According to vdW-DF3-opt2, the Ta-V-Pd-Al compound TaVPd2Al2 (space group P-4m2) has a volume of 17.4 Å³ per atom. At the HISS level, the strontium tin selenide SrSn4Se5 (space group Immm) (-1% uniaxial deformation along [010]) shows a volume of 27.8 Å³ per atom. According to HSE, the Zn-Al compound Zn3Al (space group Pm-3m) has a lowest optical phonon at the zone centre (negative if imaginary) of 104.5 cm⁻¹. At the PBEsol+DMFT level, the In-Co-Sn compound In2CoSn (space group P6_3/mmc) shows a largest lasting moment of a d shell in the paramagnet of 0.336 μB, a largest instantaneous moment of a d shell of 1.433 μB and a mass enhancement of the quasiparticles of 1.417. According to GGA-PBEsol, A15 GeV3 (space group Pm-3n) (-1% uniaxial deformation along [001]) has a density of 7.201 g/cm³, a mean distance to the nearest neighbour of 2.397 Å, a shortest distance from V to its first shell of neighbours of 2.318 Å, a longest distance from V to its first shell of neighbours of 2.896 Å and a mean transverse strain of 0.415 %. At the BLYP level, the zirconium silver germanide ZrAgGe2 (space group P4/nmm) shows a volume of 19.6 Å³ per atom. At the GGA-PBEsol level, the cadmium mercury magnesium telluride CdHg2Mg2Te5 (space group R3m) shows a formation energy of -0.46 eV per atom. According to GGA-PBEsol, CsCu2RhCl6 (space group R-3) (at 6 GPa) (remark: without LO-TO splitting) has a highest zone-center phonon frequency of 351 cm⁻¹. At the HISS level, Cd5MgS2Te4 (space group P3m1) (P = 1.5 GPa) shows a computed smallest direct gap of 1.452 eV. At the HSE level, the Ni-Au-Ga compound Ni2AuGa (space group P4/mmm) (under biaxial strain of -1.2% in the (001) plane) shows a density of states within about 0.2 eV of the Fermi level of 0.184 states/eV per atom, a mean Fermi velocity of 4.171 10⁵ m/s, an energy relative to the unstrained cell of 2.450 meV/atom and a mean in-plane stress, positive in tension of -2.661 GPa. At the SevenNet-l3i5 (machine-learned potential) level, the scandium magnesium oxide Sc3MgO (space group Pm-3m) shows a shear modulus (Hill average) of 37.27 GPa, a Young's modulus (Hill average) of 99.55 GPa, an elastic constant C11 of 139.3 GPa, an elastic constant C12 of 81.86 GPa, an elastic constant C44 of 44.38 GPa and a Poisson's ratio (Hill average) of 0.336. According to PBEsol+DMFT, the V-Au compound VAu (space group P2_1/m) has a largest lasting moment of a d shell in the paramagnet of 0.356 μB, a largest instantaneous moment of a d shell of 1.961 μB and a mass enhancement of the quasiparticles of 1.345. According to GGA-PBEsol, PbSiCSn (space group P3m1) has a density of states within about 0.2 eV of the Fermi level of 0.325 states/eV per atom and a mean Fermi velocity of 7.305 10⁵ m/s. According to AM05, the barium ruthenium arsenide BaRuAs (space group P4/nmm) (remark: doubtful: it relaxed to a cell whose proportions differ from the given one's by over 8%) has a volume of 26.7 Å³ per atom. At the r²SCAN level, the cesium bismuth nitride CsBiN (space group C2/m) (under biaxial strain of +1% in the (010) plane) shows a longest distance from Cs to its first shell of neighbours of 3.334 Å and a strain normal to the (010) plane of -0.715 %. At the WC level, the La-Au-Ag-Zn compound LaAu2AgZn2 (space group P-3m1) shows a volume of 19.5 Å³ per atom. According to HSE, KCu3SSe (space group P3m1) has an elastic Debye temperature of 170.2 K. According to GGA-PBEsol, BrCa3Cl5 (space group Amm2) has a volume of 23.7 Å³ per atom. At the r²SCAN level, SrCaPt2Ga2 (space group P-3m1) shows a resistivity times mean free path, ρλ (along c) of 30.92 10⁻¹⁶ Ω m². According to LAK, the Hf-Pd-Al compound HfPd2Al (space group P4/mmm) has a volume of 16.7 Å³ per atom. According to GGA-PBEsol, CGe3 (space group P6_3mc) has an elastic constant C33 of 231.1 GPa, an elastic constant C44 of 50.04 GPa, a Poisson's ratio (Hill average) of 0.281, a Vickers hardness (empirical estimate) of 7.347 GPa, a longitudinal speed of sound in a polycrystal of 5.332 km/s and a transverse speed of sound in a polycrystal of 2.944 km/s. According to SG4, AlGaS2Se (space group Cm) (under biaxial strain of +0.5% in the (100) plane) has a lowest optical phonon at the zone centre (negative if imaginary) of 81.38 cm⁻¹, a mean electronic relative permittivity of 6.081 and a long-wavelength refractive index (mean over directions) of 2.466. At the PBEsol+D3 level, BiOSe (space group I4/mmm) (+1% uniaxial deformation along [001]) shows a computed band gap of 0.40 eV. According to r²SCAN, the Mg-Y-Ir-Ga compound MgYIr2Ga2 (space group P-3m1) ((0001) plane strained biaxially by +2%, remaining dimensions unchanged) has a mean distance to the nearest neighbour of 2.694 Å, a shortest distance from Ir to its first shell of neighbours of 2.550 Å and a longest distance from Ir to its first shell of neighbours of 2.808 Å. At the r2SCAN+SOC level, BiIn2Pt4SbTi4 (space group I-4) shows a volume of 20.1 Å³ per atom. At the HSE level, Ge4PbSi3 (space group Pm) shows a computed band gap of 0.45 eV. According to SevenNet-l3i5 (machine-learned potential), O3SbSr (space group R-3) (remark: doubtful: the cell is unstable against strain in DFT) has a shear modulus (Hill average) of 41.55 GPa, a Young's modulus (Hill average) of 111.7 GPa, an elastic constant C11 of 199.7 GPa, an elastic constant C12 of 103.3 GPa, an elastic constant C13 of 76.74 GPa and an elastic constant C33 of 170.7 GPa. According to SevenNet-l3i5 (machine-learned potential), Zr2PdGa (space group P4/mmm) (remark: doubtful: it relaxed to a cell whose proportions differ from the given one's by over 8%; without LO-TO splitting) has a highest zone-center phonon frequency of 175 cm⁻¹. According to GGA-PBEsol, the Mg-Au-Cd-Ga compound Mg4Au4Cd3Ga (space group P-43m) (remark: doubtful) has a density of states within about 0.4 eV of the Fermi level of 0.433 states/eV per atom. According to MACE-MPA-0 (machine-learned potential), Ba2Ca4HfO8 (space group I4/mmm) has a shear modulus (Hill average) of 44.66 GPa, a Young's modulus (Hill average) of 114.3 GPa, a highest zone-centre vibration of the computed cell of 570.9 cm⁻¹, a Poisson's ratio (Hill average) of 0.280, a longitudinal speed of sound in a polycrystal of 5.571 km/s and a transverse speed of sound in a polycrystal of 3.081 km/s. According to BEEF-vdW, the titanium tantalum vanadium carbide TiTa2VC3 (space group R3m) has a volume of 11.7 Å³ per atom. According to HSE, the V-Ag compound VAg (space group P4/nmm) has a lowest optical phonon at the zone centre (negative if imaginary) of -40.89 cm⁻¹.